Simulation summary

r²SCAN gives TaRuPd2 [P4/mmm, tetragonal] a states at Fermi level with spin-orbit coupling of 0.78 per eV per atom.

r²SCAN gives Ni6ZnAl [P-6m2] a unscreened plasma energy of free electrons of 4.22 eV, a least unscreened plasma energy over polarisations of 3.60 eV, a lowest plasmon of 12.93 eV, a plasmonic quality −ε1/ε2 at 633 nm of 0.58, a sunlight absorbed by an opaque piece of 31 % and a daylight through a 10 nm film of 23 %.

r²SCAN predicts that Na2CdSi2S6 [Cc, monoclinic] has an electron mass (at 13° from the normal to the bc plane) of 0.46 m_e, an electron mass (along b) of 0.63 m_e and an electron mass (at 13° from c) of 0.76 m_e.

r2SCAN+rVV10 predicts that RbUBr6 [R-3, rhombohedral] has a field gradient Vzz (Rb) of -0.94 ×10²¹ V/m², a field gradient's asymmetry (Rb) of 0.01, a quadrupole coupling size (Rb) of 3.02 MHz, a highest NQR line (Rb) of 1.51 MHz, a field gradient Vzz (Br) of 11.2 ×10²¹ V/m² and a field gradient's asymmetry (Br) of 0.36.

r2SCAN+U predicts that Na2AcPuO6 [P21/c, monoclinic] has a largest spin moment within a sphere of 1.26 μB and a best other order less best altermagnet of -1.7 meV per magnetic atom.

r²SCAN predicts that Co2AlB2 [P4/mbm, tetragonal] has a permittivity at 633 nm (ε1) of -0.03 and a permittivity at 633 nm (ε2) of 9.9.

r²SCAN predicts that Sc5CBi2Sb [P4/mmm, tetragonal] has a unscreened plasma energy of free electrons of 2.26 eV, a least unscreened plasma energy over polarisations of 1.75 eV, a lowest plasmon of 14.88 eV, a sunlight absorbed by an opaque piece of 57 %, a daylight through a 10 nm film of 34 % and a width of hyperbolic range of 0.00 eV.

r²SCAN gives Fe2NiP [I-4] a nearest neighbours (Ni–P) of 2.21 Å and a nearest neighbours (Fe–P) of 2.29 Å.

r²SCAN gives FePd4Cu5 [P4/mmm, tetragonal] a permittivity at 633 nm (ε1) of -7.2 and a permittivity at 633 nm (ε2) of 21.

r²SCAN predicts that YPdZn [Pnma, orthorhombic] has an interband ε2 (3 eV) of 8.8 and an interband ε2 (5 eV) of 5.5.

r²SCAN gives Na4CaSi2Se6 [C2, monoclinic] a nearest neighbours (Si–Se) of 2.28 Å, a nearest neighbours (Na–Se) of 2.93 Å and a nearest neighbours (Ca–Se) of 2.96 Å.

r²SCAN gives Ba3Zn2Sn3 [Cmcm, orthorhombic] an electrons per atom (filled shells, Ba 5p) of 6.0, a band centre from the Fermi level (filled shells, Ba 5p) of -14.29 eV, an electrons per atom (filled shells, Zn 3d) of 10, a band centre from the Fermi level (filled shells, Zn 3d) of -7.61 eV, an electrons per atom (filled shells, Sn 5s) of 1.7 and a band centre from the Fermi level (filled shells, Sn 5s) of -7.33 eV.

r2SCAN+rVV10 gives RbSbH2Cl8 [P-1, triclinic] a field gradient Vzz (Rb) of -4.62 ×10²¹ V/m², a field gradient's asymmetry (Rb) of 0.92, a quadrupole coupling size (Rb) of 14.9 MHz, a highest NQR line (Rb) of 8.44 MHz, a field gradient Vzz (Sb) of 2.24 ×10²¹ V/m² and a field gradient's asymmetry (Sb) of 0.72.

r²SCAN gives Na2Ba4W2O11 [Amm2, orthorhombic] an energy above hull of 0.0 meV/atom, a cohesive energy of 5.80 eV/atom, a density of 6.35 g/cm³ and a formation energy with spin-orbit coupling of -2.770 eV/atom.

r²SCAN gives Mo2CoPt [Pmm2, orthorhombic] a formation energy of -0.1 eV/atom.

r2SCAN+rVV10 gives Cs4PtH6 [Im-3m] a colour CIELAB (L*) of 25, a colour CIELAB (a*) of 42, a colour CIELAB (b*) of 3 and a colour CIELAB (C*) of 42.